Computed values

r2SCAN on r2SCAN+rVV10 geometries run on hydroxylated monoclinic HfO2(001) surface (7.6 bridging OH/nm²), intact adsorbed H2S, coverage 0.95 × 10¹⁴ cm⁻² finished: change in the vacuum energy level from the adsorbate-free to the adsorbate-covered surface = -0.19 eV